Formula; Space group; Case; Method; Remark; Result
a-SiO2 with an OH site density of 4.1 sites/nm²; -; "reaction Mo(CO)6 → Mo(CO)5* + CO at a full inhibitor layer of bis(dimethylamino)dimethylsilane (bound by SiMe2(NMe2)2 + H* → SiC4H12N* + C2H7N; 2.1 per nm²), less one molecule per cell,, 1.45 nm² periodic slab model"; r²SCAN+rVV10; "one patch of a glass that a learned potential made; the reference layer relaxed to a lower form; the slab has a lower form"; "transition-state Bader charge of the reacting O atom -1.68 e; transition-state Bader charge of the reacting Mo atom 1.43 e; transition-state Bader charge of the reacting C atom 1.18 e"
sinoite (disilicon dinitride oxide); -; point defect Fe_Si, charge -1, spin 5/2, about C1 symmetry, nucleus: N with 2 Si at 1.67 to 1.68 Å and 1 Fe at 1.91 Å, 1.91 Å from the atom with the most spin; r²SCAN on HSE06 geometries; in a test radical the isotropic part was over 25% off the all-electron value; "¹⁴N Fermi contact hyperfine constant 6.69 MHz; axial part b of the ¹⁴N hyperfine interaction (A∥ = a_iso + 2b) 0.87 MHz"
ZnInGaO4; R3m; Mg on In's site, ordered model, charge +1, no free-carrier scattering, 1e20 defects/cm³, averaged over directions; r²SCAN + T-matrix and Boltzmann transport; "this method missed its lab check on dopants that give free carriers; the defect's scattering is probably a little low; the real, disordered material conducts heat much less well; probably a little high, from the phonon mesh"; "relative decrease in lattice thermal conductivity κ_L at 300 K 25 %; defect contribution to the thermal resistivity at 300 K 14 m K/kW"
β-Si3N4(0001) with 6.0 NH2 and 6.0 NH per nm²; -; reaction N-H* + SiHCl3 → N-SiCl3* + H2 (first ligand exchange), 1.50 nm² cell; r²SCAN+rVV10; -; "calculated thin-slab E_g including surface states prior to reaction 3.70 eV; calculated thin-slab band gap with surface states for the product surface after any gaseous product has desorbed 3.91 eV"